First-principles data

crystal  space group  case  method  remark  result
Pt3Fe  I4/mmm  -1.5% equibiaxial strain in (001)  PET-OMat-S (machine-learned potential)  -  strain energy per atom 4.994 meV atom⁻¹; mean in-plane stress σ∥ (positive = tensile) -3.686 GPa
Zn6S3Se2Te  R3m  strained +4.5% in shear between [0001] and [1-100]  r²SCAN  -  strain energy per atom 3.669 meV atom⁻¹; shear stress 1.161 GPa
delafossite InAgO2  R-3m  -3% (11-20) biaxial strain, out-of-plane dimension fixed  r²SCAN  -  strain energy per atom 31.77 meV atom⁻¹; mean in-plane stress σ∥ (positive = tensile) -11.96 GPa
InAlFe3Si3  P-1  +2% (001) biaxial strain, out-of-plane dimension fixed  r²SCAN  doubtful: two programs disagree under PBEsol  strain energy per atom 12.33 meV atom⁻¹
Cu2Ni3Co3Nb4  Pm  -0.8% equibiaxial strain in (001)  HSE  -  strain energy per atom 2.046 meV atom⁻¹; mean in-plane stress σ∥ (positive = tensile) -2.979 GPa
AuV  P4/mmm  ε_[001] = +3%, uniaxial  SevenNet-l3i5 (machine-learned potential)  -  strain energy per atom 3.336 meV atom⁻¹; tension-positive uniaxial stress 2.475 GPa
RuHf11  Immm  -1.2% equibiaxial strain in (010)  MACE-MPA-0 (machine-learned potential)  -  strain energy per atom 1.953 meV atom⁻¹; mean in-plane stress σ∥ (positive = tensile) -1.190 GPa
InSiTe3  P-31m  -0.5% equibiaxial strain in (0001)  SevenNet-l3i5+D3(BJ) (machine-learned potential)  -  strain energy per atom 0.342 meV atom⁻¹; mean in-plane stress σ∥ (positive = tensile) -0.361 GPa